DFT results

DFT-r2SCAN run on ScSF (space group P4/nmm, No. 129), at the lattice parameters of YSF finished: lowest optical phonon at the zone centre (negative if imaginary) = -34.87 cm⁻¹, mean electronic relative permittivity = 7.300, long-wavelength refractive index (mean over directions) = 2.702
B1WC run on ordered Ge0.125Si0.875 (space group P-43m, No. 215), +2.4% strain along the [111] axis, no transverse cell relaxation finished: computed smallest direct gap = 0.998 eV
DFT-HSE06 run on RuPt2Al4 (space group R-3m, No. 166), uniaxially strained by +1% along [0001] finished: volume = 15.1 Å³/atom
PET-OMat-S (machine-learned potential) run on BaScZn4 (space group Pmmm, No. 47) (remark: without LO-TO splitting) finished: highest zone-center phonon frequency = 205 cm-1
PBEsol+D3(BJ) run on H4GeNCl3 (space group R3), at 0.5 GPa (remark: without LO-TO splitting) finished: highest zone-center phonon frequency = 3281 cm-1
DFT (LDA) run on W2TiB2 (space group P4/mbm, No. 127) finished: density of states within about 0.2 eV of the Fermi level = 0.229 states/eV per atom
MS-B86bl run on CsLaSeTe (space group R3m) finished: formation energy = -1.69 eV/atom
DFT-PBEsol run on CsKO (space group R3m, No. 160) finished: bulk modulus = 6 GPa